SrMgZnSi2 in P42/mmc by PET-OMat-S (machine-learned potential) -> elastic stiffness coefficient c44 37.87 GPa, VRH Poisson's ratio 0.221, isotropic aggregate VP 5.199 km/s, transverse elastic wave velocity in the polycrystal 3.111 km/s, θD from elastic constants 371.3 K